{"compound": "HfNCl", "space_group": "No. 156", "method": "r2SCAN+rVV10", "magnetic moment per atom [μB per atom]": 0.00}
{"compound": "LiGdW2O8", "space_group": "I-4", "method": "r2SCAN", "magnetic moment per atom [μB per atom]": 0.58}
{"compound": "Li2CrO3", "space_group": "No. 40", "method": "r2SCAN+U", "magnetic moment per atom [μB per atom]": 0.00}
{"compound": "RbVF3", "space_group": "No. 194", "method": "PBE", "magnetic moment per atom [μB per atom]": 0.00}
{"compound": "CsHfF5", "space_group": "No. 38", "method": "PBE0", "magnetic moment per atom [μB per atom]": 0.00}
{"compound": "NaNi2O4", "space_group": "No. 166", "method": "r2SCAN+U", "magnetic moment per atom [μB per atom]": 0.00}
{"compound": "Ga2Te3", "space_group": "No. 9", "method": "r2SCAN", "magnetic moment per atom [μB per atom]": 0.00}
{"compound": "Fe3O2F5", "space_group": "No. 65", "method": "r2SCAN+U", "magnetic moment per atom [μB per atom]": 0.00}
{"compound": "CsTi2Te3", "space_group": "No. 63", "method": "r2SCAN", "magnetic moment per atom [μB per atom]": 0.17}
{"compound": "LaReO2N", "space_group": "No. 62", "method": "r2SCAN", "magnetic moment per atom [μB per atom]": 0.00}
{"compound": "LiPdAs", "space_group": "No. 194", "method": "PBE", "magnetic moment per atom [μB per atom]": 0.00}
{"compound": "LuThPd2", "space_group": "No. 38", "method": "PBEsol", "magnetic moment per atom [μB per atom]": 0.00}
{"compound": "NaPt4Bi", "space_group": "No. 216", "method": "r2SCAN", "magnetic moment per atom [μB per atom]": 0.00}
{"compound": "K3Ba2SrBi3", "space_group": "No. 44", "method": "r2SCAN+rVV10", "magnetic moment per atom [μB per atom]": 0.00}
{"compound": "Y2NbBe4S", "space_group": "No. 160", "method": "r2SCAN", "magnetic moment per atom [μB per atom]": 0.00}
{"compound": "Ge2SiO6", "space_group": "C2", "method": "r2SCANh", "magnetic moment per atom [μB per atom]": 0.00}
{"compound": "FeNbV2O7", "space_group": "No. 2", "method": "r2SCAN+U", "magnetic moment per atom [μB per atom]": 0.09}
{"compound": "La2NiZn5", "space_group": "No. 11", "method": "PBE", "magnetic moment per atom [μB per atom]": 0.00}
{"compound": "Cs4Pb9", "space_group": "I4mm", "method": "PBE", "magnetic moment per atom [μB per atom]": 0.00}
{"compound": "LiLuO2", "space_group": "No. 10", "method": "HSE06", "magnetic moment per atom [μB per atom]": 0.00}
{"compound": "ordered Cs0.5K0.5Cu2S2", "space_group": "No. 65", "method": "r2SCAN", "magnetic moment per atom [μB per atom]": 0.00}
{"compound": "As2Te2Se", "space_group": "Cm", "method": "r2SCAN+D4", "magnetic moment per atom [μB per atom]": 0.00}
{"compound": "Ca4LaRu", "space_group": "C2/c", "method": "r2SCAN", "magnetic moment per atom [μB per atom]": 0.00}
{"compound": "KFeAs2", "space_group": "No. 8", "method": "r2SCAN", "magnetic moment per atom [μB per atom]": 0.00}